Calculated properties

| Crystal | Symmetry | Theory | Phonon-limited resistivity at 300 K [μΩ cm] |
|---|---|---|---|
| Zr2NiP | P21/m | DFT (r2SCAN) | 44 |